DFT results

| Compound | Case | Functional | Remark | Result |
|---|---|---|---|---|
| Cu transport along the Σ5 (001) twist grain boundary in fcc Ir | - | PBEsol | the same calculation in r2SCAN missed its lab check | substitutional Cu energy relative to the most stable Cu site there 0.00 eV; relative stability of the Cu_Ir–V_Ir pair (energy above the most stable Cu state there) 1.50 eV; energy of the Cu interstitial/interstitialcy relative to the lowest-energy Cu configuration there 1.83 eV |
| Cu diffusion along the Σ7 (0001) twist grain boundary in hcp Ru | - | RPBE | the same calculation in r2SCAN missed its lab check | substitutional Cu energy relative to the most stable Cu site there 0.00 eV; relative stability of the Cu_Ru–V_Ru pair (energy above the most stable Cu state there) 1.63 eV |
| interfacial diffusion of Cu along the N-terminated Al(111)–TiN(111) coincidence boundary | near-coincidence 13:12 cell, rotated through 16.1°, TiN layer under -1.7% and -1.7% in-plane strain | r2SCAN | this method missed its lab check; an idealized interface; the clean interface may be only metastable | substitutional Cu energy relative to the most stable Cu site there 0.00 eV; relative stability of the Cu_Al–V_Al pair (energy above the most stable Cu state there) 0.35 eV; energy of the Cu interstitial/interstitialcy relative to the lowest-energy Cu configuration there 0.99 eV |